Calculations on V$_2$SiTe$_4$ (P2$_1$/c, #14) with r²SCAN+rVV10 shifted to the HSE06 gap yield a theoretical excess of the optical onset over the energy gap of 0.18 eV, an optical absorption edge at 10 μm⁻¹ (direct transitions only) of 1.48 eV, an optical absorption coefficient for vertical transitions at a wavelength of 589 nm of 30 per μm and an ideal solar cell efficiency for a 0.5 μm thick absorber with direct absorption only of 28.6 %.
Calculations on C$_{24}$H$_{46}$Cl$_2$P$_2$Pd (P$\bar{1}$, #2) with HSE06 yield a theoretical minimum direct band gap of 4.17 eV and a theoretical band-gap energy (incl. SOC) of 4.13 eV.